Formula	Space group	Theory	Result
Sc<sub>4</sub>In	I4/mmm	r²SCAN	lightness in the CIE L*a*b* color space 74; redness (a*) 1; CIE 1976 b* coordinate -1; C*<sub>ab</sub> 1
Eu(NO<sub>3</sub>)<sub>3</sub>	P2<sub>1</sub>/c	r2SCAN+rVV10	N–O nearest-neighbor distance 1.23 Å; Eu–O nearest-neighbor distance 2.38 Å